TiZr$_{3}$Pb$_{4}$O$_{12}$ [#107] by r²SCAN => orientationally averaged clamped-ion permittivity 5.67
LiN$_{3}$·H$_{2}$O [#193], electron transport by r²SCAN + spin-orbit coupling => maximum S²σ/τ at 300 K 8.3 ×10¹⁰ W/(m K² s), maximum S²σ/τ at 600 K 19 ×10¹⁰ W/(m K² s), maximum S²σ/τ at 900 K 24 ×10¹⁰ W/(m K² s)
double perovskite UMnSr$_{2}$O$_{6}$, at 600 K by r²SCAN+U => median mean free path Λ of thermal energy carriers 10 nm, median v$_{g}$ of heat-carrying phonons 2.6 km s⁻¹, κ-weighted median phonon relaxation time 3.6 ps
In$_{2}$CdSiAs$_{4}$ [#121] by r²SCAN + spin-orbit coupling (remark: The undoped crystal's own electrons and holes change the coefficient by 10 μV/K or more up to 10¹⁹ per cm³ at 900 K, and the second set's often at heavier doping and lower temperature too. Those values hang on the gap, and on giving electrons and holes the same relaxation time. r2SCAN usually makes a gap too narrow. HSE06 gives these bands a gap of 0.94 eV) => undoped Seebeck coefficient at 600 K -387 μV/K, undoped Seebeck coefficient at 900 K -249 μV/K
Ca$_{2}$BN$_{2}$F [#62], at 600 K by r²SCAN => median mean free path Λ of thermal energy carriers 5.1 nm, median v$_{g}$ of heat-carrying phonons 3.1 km s⁻¹, κ-weighted median phonon relaxation time 1.5 ps
BaNb4O6 [P4/mmm] by r²SCAN => Ba-projected ⟨ω$_{ph}$⟩ 99 cm^-1, Nb-projected ⟨ω$_{ph}$⟩ 221 cm^-1, O-projected ⟨ω$_{ph}$⟩ 422 cm^-1
HfO$_{2}$ [#61], at 300 K by r²SCAN => lattice thermal conductivity 11 W/m·K, κ$_{L}$ (isotopically pure) 11 W/m·K, lattice thermal conductivity κ$_{L}$ for 100 nm grains 7.2 W/m·K, lattice contribution to the thermal diffusivity 4.0 mm²/s, ρc_v 2.72 MJ/(m³ K), heat-capacity-weighted anharmonic phonon linewidth as a percentage of frequency 1.5 [measured: HfO2 (monoclinic, P21/c): thermal conductivity = 1.14 W/(m K)]
rhombohedral Pb2TmSbO6 [R-3] by r²SCAN => formation energy -2.10 eV per atom